Crystal	Case	Functional	Remark	Result
Si(100)-(2×1) with one NH2 and one H on each dimer (NH2 all on the same side of the row) and adsorbed SiH2I2	adsorbed without dissociation, 0.85/nm²	rev-vdW-DF2//r2SCAN+rVV10	not checked against measurements; at best metastable, as a reacted form is lower in r2SCAN+rVV10	E_ads (negative for stable adsorption) -0.54 eV
acetic acid adsorbed on hydroxylated α-Al2O3(1-102), with 4.1 terminal OH and 4.1 bridging OH per nm²	coverage 0.82 per nm², intact	RPBE-D3//r2SCAN+rVV10	not checked against measurements; a bond of the surface opens	E_ads (negative for stable adsorption) -1.50 eV
RhCl3 adsorbate on RhSi(011) in the MnP structure type (axis setting b < a < c), Si-terminated and precovered with 20.2 Rh atoms per nm²	in-plane cell area 1.58 nm²	r2SCAN+rVV10//rev-vdW-DF2	the same calculation in rev-vdW-DF2 missed its lab check on clean surfaces; an adsorbed state may be short-lived; it may split as it lands	adsorption energy (negative values indicate binding) -6.79 eV
CoCp2 adsorbed on a free monolayer of WSe2	adsorbed without dissociation, 0.66/nm²	rev-vdW-DF2//r2SCAN+rVV10	not checked against measurements; the gap nearly closes, so it's sensitive to the cell and method	E_ads (negative for stable adsorption) -0.50 eV
SiH2I2 adsorbed on Si-terminated NiSi2(111) precovered with 7.8 Cl per nm²	in-plane cell area 1.15 nm²	RPBE//rev-vdW-DF2	the same calculation in rev-vdW-DF2 missed its lab check on clean surfaces	adsorption energy (negative values indicate binding) 0.16 eV; shift in adsorption energy vs. the clean surface (positive if weaker) -0.09 eV
WF6 adsorbed on the α-quartz SiO2(0001) surface bearing 9.7 F atoms per nm²	adsorbed without dissociation, 0.70/nm²	rev-vdW-DF2//r2SCAN+rVV10	not checked against measurements	E_ads (negative for stable adsorption) -0.18 eV
NiCp(NO) adsorbed on Ni/Si-terminated NiSi(111) precovered with 5.2 Cl per nm²	1.16 nm² cell	rev-vdW-DF2	this method missed its lab check on clean surfaces; the layer rearranges into a higher form than its reference, and a lower one may exist; the search may have missed a lower arrangement of the layer	adsorption energy (negative values indicate binding) -1.79 eV; shift in adsorption energy vs. the clean surface (positive if weaker) 0.98 eV
(CH3)2NNH2 on (CH3)3CN-precovered Mo(110) (2.9 (CH3)3CN/nm²)	in-plane cell area 1.75 nm²	RPBE//rev-vdW-DF2	the same calculation in rev-vdW-DF2 missed its lab check on clean surfaces	adsorption energy (negative values indicate binding) 1.04 eV
atomic N adsorbed on bare diamond(100), with symmetric dimers (2×1)	adsorbate loading of 0.99 per nm²	rev-vdW-DF2//r2SCAN+rVV10	the same calculation in r2SCAN+rVV10 missed its lab check	E_ads (negative for stable adsorption) -4.02 eV; adsorption energy relative to ½ N2 1.14 eV
Al(CH3)3 on EtCp-covered Al/Ni-terminated NiAl(110) (3.0 EtCp per nm²)	in-plane cell area 1.64 nm²	rev-vdW-DF2	this method missed its lab check on clean surfaces; it may split as it lands	adsorption energy (negative values indicate binding) -0.81 eV
Si(OEt)4 adsorbed on amorphous HfO2 with 6.7 F per nm²	adsorbed without dissociation, 0.84/nm²	r2SCAN+rVV10	not checked against measurements; one small patch, and a learned potential made the glass; the surface is metastable, as it has a lower form	E_ads (negative for stable adsorption) -2.42 eV
CoCp(CO)2 adsorbed on Co/Si-terminated CoSi(100) precovered with 5.1 CH3 per nm²	1.56 nm² cell	RPBE//rev-vdW-DF2	the same calculation in rev-vdW-DF2 missed its lab check on clean surfaces	adsorption energy (negative values indicate binding) 0.24 eV; shift in adsorption energy vs. the clean surface (positive if weaker) 1.03 eV